Simulation summary

r2SCAN+rVV10 predicts that the neutral V_Ni defect in NiAl4 (space group I4/mmm, no. 139) (45-atom simulation cell) (remark: doubtful) has an electronic DOS in a window of about ±0.4 eV centered on the Fermi energy of 0.362 states/eV per atom. DFT-PBEsol gives the neutral v_C defect in V4AuAlC2 (space group P-6m2, no. 187) (32-atom simulation cell) an electronic DOS in a window of about ±0.4 eV centered on the Fermi energy of 0.664 states/eV per atom.